r²SCAN+rVV10 predicts that cubic Cd₄Se₃Te [P4̄3m, No. 215] has a net magnetization of 0.00 Bohr magnetons per atom.

HSE predicts that monoclinic S₃SbSc [P2₁/m, No. 11] has a net magnetization of 0.00 Bohr magnetons per atom.